Calculated properties

| crystal | case | functional | remark | result |
|---|---|---|---|---|
| interstitial oxygen near the interface between amorphous HfO2 and the underlying amorphous SiO2 | 1.8 Å into the amorphous HfO2 from interface 2, bonded to 4 Hf at charge +2, bonded to 2 Hf + 1 Si at charge -2 | HISS | one site in one model; includes a wider rearrangement of the stack; the defect moves or rebonds away from this site; not converged with the cell's size; its depth differs with its charge; the same calculation in HSE06 missed its lab check | ε(0/-2) − E_VBM, a-HfO2 2.10 eV |
| O-vacancy defect near the interface of an amorphous HfO2 film on amorphous Al2O3 | 5.1 Å into the amorphous Al2O3 from interface 2, at a site bonded to 3 Al | HISS | one site in one model; a metastable level in HSE06; not converged with the cell's size; the same calculation in HSE06 missed its lab check | ε(+1/0) − E_VBM, a-HfO2 4.03 eV |